Crystal & Symmetry & Case & Functional & Remark & Q at fixed vacancy concentration [eV] \\
\hline
hexagonal TaSi2 & P6222 & vacancy-mediated migration of Au, on Si's site, paired with a vacancy of Si & optB86b-vdW on r2SCAN geometries & the same calculation in r2SCAN missed its lab check & 0.81 \\
ZrB2 & P6/mmm & Al migration by the vacancy mechanism, on Zr's site, paired with a vacancy of Zr & RPBE on r2SCAN geometries & the same calculation in r2SCAN missed its lab check; may not be converged with the cell's size & 4.74 \\
hexagonal Ti5Si3 & P63/mcm & vacancy-mediated migration of Sn, on Ti's site, paired with a vacancy of Ti & RPBE on r2SCAN geometries & the same calculation in r2SCAN missed its lab check; an upper bound & 2.04 \\
CuAl2 & I4/mcm & Na migration by the vacancy mechanism, on Al's site, paired with a vacancy of Al & optB86b-vdW on r2SCAN geometries & the same calculation in r2SCAN missed its lab check; an upper bound & 0.39 \\
cubic HfN & Fm-3m & vacancy-mediated migration of Ti, on Hf's site, paired with a vacancy of Hf & RPBE on r2SCAN geometries & the same calculation in r2SCAN missed its lab check & 3.82 \\
TaC & Fm-3m & W migration by the vacancy mechanism, on Ta's site, paired with a vacancy of Ta & DFT (r2SCAN) & this method missed its lab check & 4.83 \\
tetragonal TiAlN2 & I41/amd & V_N-mediated Co_N diffusion, an ordered alloy & optB86b-vdW on r2SCAN geometries & the same calculation in r2SCAN missed its lab check; a lower path may be missing & 2.39 \\
RuAl & Pm-3m & Mn migration by the vacancy mechanism, on Ru's site, paired with a vacancy of Ru & PBEsol on r2SCAN geometries & the same calculation in r2SCAN missed its lab check; an upper bound & 2.31 \\
WSi2 & I4/mmm & La migration by the vacancy mechanism, on Si's site, paired with a vacancy of Si & PBEsol on r2SCAN geometries & the same calculation in r2SCAN missed its lab check; may not be converged with the cell's size; an upper bound & -0.46 \\
hexagonal TiB2 & P6/mmm & vacancy-mediated migration of Cu, on Ti's site, paired with a vacancy of Ti & RPBE on r2SCAN geometries & the same calculation in r2SCAN missed its lab check; may not be converged with the cell's size; an upper bound & 4.64 \\
MoP & P-6m2 & Cu migration by the vacancy mechanism, on Mo's site, paired with a vacancy of Mo & PBEsol on r2SCAN geometries & the same calculation in r2SCAN missed its lab check; a structure wasn't relaxed in its final electronic state; a saddle isn't fully relaxed & 3.77 \\
cubic NiAl & Pm-3m & vacancy-mediated migration of Si, on Al's site, paired with a vacancy of Al & DFT (r2SCAN) & this method missed its lab check; an upper bound & 1.92 \\
cubic CoSi2 & Fm-3m & vacancy-mediated migration of Cu, on Co's site, paired with a vacancy of Co & RPBE on r2SCAN geometries & the same calculation in r2SCAN missed its lab check; an upper bound & 2.45 \\
hexagonal VN & P-6m2 & vacancy-mediated migration of W, on V's site, paired with a vacancy of V & optB86b-vdW on r2SCAN geometries & the same calculation in r2SCAN missed its lab check & 3.08 \\
W2C & P-31m & Co migration by the vacancy mechanism, on W's site, paired with a vacancy of W & optB86b-vdW on r2SCAN geometries & the same calculation in r2SCAN missed its lab check; a lower path may be missing & 2.37 \\
hexagonal NbN & P-6m2 & vacancy-mediated migration of Mo, on Nb's site, paired with a vacancy of Nb & DFT (r2SCAN) & this method missed its lab check & 3.17 \\
tetragonal Nb4N3 & I4/mmm & vacancy-mediated migration of Al, on Nb's site, paired with a vacancy of Nb & DFT (r2SCAN) & this method missed its lab check & 3.34 \\
Al3Sc & Pm-3m & In migration by the vacancy mechanism, on Al's site, paired with a vacancy of Al & optB86b-vdW on r2SCAN geometries & the same calculation in r2SCAN missed its lab check & 0.83 \\
hexagonal WC & P-6m2 & vacancy-mediated migration of Ni, on C's site, paired with a vacancy of C & DFT (r2SCAN) & this method missed its lab check & 2.44 \\
cubic NbC & Fm-3m & vacancy-mediated migration of Al, on C's site, paired with a vacancy of C & optB86b-vdW on r2SCAN geometries & the same calculation in r2SCAN missed its lab check & 2.17 \\
cubic TiC & Fm-3m & vacancy-mediated migration of Si, on Ti's site, paired with a vacancy of Ti & PBEsol on r2SCAN geometries & the same calculation in r2SCAN missed its lab check; an upper bound; a lower path may be missing & 4.15 \\
cubic TiN & Fm-3m & vacancy-mediated migration of Au, on N's site, paired with a vacancy of N & optB86b-vdW on r2SCAN geometries & the same calculation in r2SCAN missed its lab check & 3.40 \\
trigonal Ta2N & P-31m & vacancy-mediated migration of Ti, on Ta's site, paired with a vacancy of Ta & PBEsol on r2SCAN geometries & the same calculation in r2SCAN missed its lab check & 3.56 \\
orthorhombic NiSi & Pnma & vacancy-mediated migration of Sn, on Si's site, paired with a vacancy of Si, axes b < a < c & optB86b-vdW on r2SCAN geometries & the same calculation in r2SCAN missed its lab check; an upper bound & 1.17 \\